Ru/Si-terminated CsCl-type RuSi(110) with one Ru atom replaced by Ga at a depth of 4.2 Å was studied in r2SCAN+rVV10 on rescaled rev-vdW-DF2 geometries (remark: the same calculation in rev-vdW-DF2 missed its lab check on pure metals), where its E_form(Ga_Ru) with respect to GaH3(g) − 3/2 H2(g) and solid Ru equals 2.02 eV. gaseous TaCl2⁻ (triplet, anion of: tantalum dichloride) was studied in PBE0-D3(BJ)//ωB97X-D3(BJ) (remark: the singlet is spin-contaminated, so the true gap is probably about twice this; a ground state's spin is unsure), where its S–T gap E_singlet − E_triplet (without ZPVE) equals 0.20 eV. thin TiN layer, melted and quenched, on top of an hcp-Ru(11-20) surface (surface cell of 80 Å², layer of 45 atoms/nm², ensemble average over 2 samples) was studied in DFT-r2SCAN (remark: a learned potential made the layer), where its average Ru–N bond length between deposited atoms and the substrate equals 2.02 Å and its average Ru–Ti bond length between deposited atoms and the substrate equals 2.89 Å. An O atom (neighbours Zn at 1.87 Å (which has 4 O), Ga at 1.90 Å (5 O), In at 2.12 Å (6 O)) in non-crystalline InGaZnO4 formed by cooling at 3 kelvin per picosecond (pristine, quenched model 3) was studied in HSE06 ΔSCF on r2SCAN geometries (remark: not checked against measurements; a learned potential made the glass), where its oxygen 1s core-level binding energy minus its mean value in the film without defects equals -0.65 eV. the O-site Cl dopant in amorphous InGaZnO (In/Ga/Zn = 2/1/1) (O site with initial bond lengths O–Ga = 1.86 and 1.88 Å, O–Zn = 2.10 Å, O–In = 2.14 Å) was studied in HISS (remark: a learned potential made the glass; not checked against measurements; one site in one model), where its energy of reaction of ½Cl2 with the oxygen vacancy of charge 0 to give a filled site of charge +1 (Fermi level at the bottom of the conduction band, negative if energetically favourable) equals -1.35 eV and its energy of reaction of ½Cl2 with the oxygen vacancy of charge +2 to give a filled site of charge +1 (Fermi level at the bottom of the conduction band, negative if energetically favourable) equals -2.29 eV. Au on Si's site next to interstitial H in diamond cubic Si [Fd-3m] (charge +1, spin 1/2, about C1 symmetry, nucleus: Si with 4 Si at 2.34 to 2.36 Å, 6.05 Å from the atom with the most spin) was studied in DFT-HSE06 (remark: the isotropic part lacks core polarization), where its ²⁹Si A-tensor principal component of least magnitude equals -10.5 MHz, its ²⁹Si principal hyperfine coupling constant (intermediate in magnitude) equals -11.3 MHz and its ²⁹Si principal hyperfine coupling constant of largest magnitude equals -25.4 MHz. Sn5 cluster adsorbed on monolayer WSe2 (lowest-energy flat-lying configuration) was studied in r2SCAN+rVV10, where its min. d(Sn–Sn), intracluster equals 2.82 Å, its nearest-neighbour distance to surface Se equals 3.17 Å, its overall charge state of the cluster from Bader charge analysis equals 0.24 e, its Σm_Hirshfeld over the cluster atoms (spin only) equals 1.7 μ_B and its cluster–substrate binding energy excluding the relaxation of the detached cluster (positive = bound) equals 1.00 eV. Within DFT-r2SCAN, the (111) surface of CSi [F-43m] (relaxed 1×1 slab, t = 20.1 Å, layer spacing d = 1.89 Å at the cut, as-cleaved Si/C surfaces, uppermost C on the C surface) (remark: may depend on the slab's thickness) is found to have an outward relaxation relative to the bulk-terminated position of -0.16 Å, an in-plane displacement from the bulk position of 0.00 Å, a q_Bader of -2.20 e, a shortest C-Si interatomic distance of 1.827 Å and a site-resolved magnetic moment of 0.43 μ_B. MeSO3H adsorbed on amorphous SiO2 with 4.1 F per nm² (associative (non-dissociative) adsorption at 0.69 nm⁻²) was studied in r2SCAN+rVV10 (remark: not checked against measurements; one small patch, and a learned potential made the glass; the surface is metastable, as it has a lower form), where its adsorbate binding energy Eb (more negative = stronger binding) equals -0.69 eV. Within r2SCAN+rVV10, antipolar orthorhombic (Pbca) ZrO2 with Be on 6.25% of the cation sites and compensating vacancies on 3.12% of the O sites (stress-free, one quasi-random Zr30Be2O62 cell) is found to have an average QTAIM atomic charge of Be of 1.76 e, an average QTAIM atomic charge of Zr of 2.68 e and an average QTAIM atomic charge of O of -1.35 e. Within one-shot HSE06 on r2SCAN+rVV10 orbitals and geometries, a free-standing (-111) film of 5 cation layers cut from monoclinic (P21/c) Hf0.5Zr0.5O2 (Hf and Zr in alternate planes, with 2 × (O replaced by 2 F) on each face per 44 Å² cell) (remark: not checked against measurements; the k-mesh can miss a band edge) is found to have a bulk-referenced EA on the higher-vacuum-level side of the slab of 4.42 eV and a depth of the bulk conduction band minimum below vacuum on the lower-vacuum-level side of 3.56 eV. Within DFT-r2SCAN, Ti vacancy hopping in NTi [Fm-3m] (self-diffusion, element-rich limits from the pure elements or the onset of spontaneous vacancy formation, other compounds neglected) (remark: this method missed its lab check; diffusion in real samples may be far faster) is found to have an activation energy for diffusion including vacancy formation in the titanium-rich limit of 6.07 eV and an activation energy for diffusion including vacancy formation in the nitrogen-rich limit of 3.86 eV. the gas-phase reaction RhCp(CO)(thf) → RhCp(thf) + CO (thf: tetrahydrofuran) was studied in CCSD(T)//PBE0-D3(BJ) (remark: not checked against measurements), where its BDE_298 equals 214.0 kJ mol⁻¹. the reaction Sc(cyclo[CCHCHCHCH])(Cp)* → Sc(Cp)* + cyclo[CCHCHCHCH]* on Al/Sc-terminated Al3Sc(111) was studied in rev-vdW-DF2 (remark: this method puts whole depositions too far uphill), where its ΔEr (each adsorbed species calculated separately) equals 0.46 eV. the reaction H2O* + Cl* → HCl* + OH* on Si-terminated CoSi2(111) was studied in r2SCAN+rVV10//rev-vdW-DF2 (remark: not checked against measurements), where its ΔEr (each adsorbed species calculated separately) equals 0.51 eV. one Zn atom on free-standing monolayer 1T-ZrS2 with one S vacancy in the upper face (where it lands from below) was studied in r2SCAN+rVV10 (remark: this method missed its lab check), where its height above the mid-plane of the sheet equals -2.15 Å. Within rev-vdW-DF2, Mo(110) with adsorbed AlCl2 (remark: some starts fell apart, so it may be short-lived) is found to have an adsorbate net charge from Bader charge analysis of -0.29 e, a ΔWF on adsorption, 1.12 nm² per adsorbate of -0.11 eV and a maximum harmonic vibrational wavenumber of the adsorbate of 370 cm^-1. Within r2SCAN on HSE06 geometries, a vacancy of Al next to a vacancy of O in theta-Al2O3 [C2/m] (charge +1, spin 1, on the Al site with 4 O at a mean 1.77 Å and the O site with 3 Al at a mean 1.83 Å, about C1 symmetry, nucleus: O with 4 Al at 1.80 to 2.03 Å, 2.63 Å from the atom with the most spin) is found to have a quadrupolar coupling constant χ of oxygen-17 of -0.87 MHz and a net unpaired spin inside the atomic Voronoi polyhedron of 0.034 electrons. Within transition-state theory on r2SCAN+rVV10, (cyclopentadienyl)tris(dimethylamido)hafnium adsorbed on a full inhibitor layer of butanoic acid (bound by nPrCOOH → C4H7O* + O* + ½ H2; 4.0 per nm²) on bare W(110) (1.48 nm² cell) (remark: not checked against measurements; with estimated vibrations) is found to have an Arrhenius parameter Ea of molecular desorption at 250 °C of 0.93 eV, a log10 of the pre-exponential for desorption of the adsorbed molecule without reaction, in s⁻¹, at 250 °C of 19.1, a log10 k_des (k_des in s⁻¹) for desorption of the intact molecule at 150 °C of 8.1, a log10 k_des (k_des in s⁻¹) for desorption of the intact molecule at 250 °C of 10.2 and a log10 k_des (k_des in s⁻¹) for desorption of the intact molecule at 350 °C of 11.6. Within rev-vdW-DF2, Hf on Mo's site beside a vacancy of Te in free-standing monolayer 2H-MoTe2 (remark: not checked against measurements) is found to have an association energy for neutral defects (positive if bound) of 0.22 eV. W incorporated on the Ge sublattice (W_Ge) in cristobalite-like GeSe2 [I-42d] (using elemental reference phases for the atomic chemical potentials) was studied in rev-vdW-DF2 with HSE06 band edges (remark: not checked against measurements), where its defect formation enthalpy with the Fermi energy at midgap equals 1.21 eV and its thermodynamically stable charge state at EF = E_VBM + Eg/2 equals 0.00 e. the elementary step CH3N(CH2)CH2C(CH2)O* + * → CH2C(CH2)O* + CH3NCH2* on Cu(111) was studied in optB88-vdW//rev-vdW-DF2 (remark: the same calculation in rev-vdW-DF2 missed its lab check), where its activation energy (Ea) relative to the adsorbed reactant state equals 1.13 eV. Within r2SCAN on r2SCAN+rVV10 geometries, intact adsorbed (2,4-dimethylpentadienyl)(ethylcyclopentadienyl)ruthenium on bare RuAl(110) (coverage 1.00 per nm²) (remark: partly dissociated, with a bond stretched by over 18%) is found to have a work function of the adsorbate-covered surface of 3.41 eV. Tricarbonyl(trimethylenemethane)ruthenium adsorbed on a full inhibitor layer of acetylacetone (enol) (bound by Hacac + OH* → C5H7O2* + H2O; 3.1 per nm²) on amorphous Ta2O5 with 4.7 OH per nm² (1.27 nm² cell) was studied in optB88-vdW//r2SCAN+rVV10 (remark: not checked against measurements; one patch of a glass that a learned potential made; the slab has a lower form), where its energy of molecular adsorption, with negative values meaning bound equals -0.89 eV.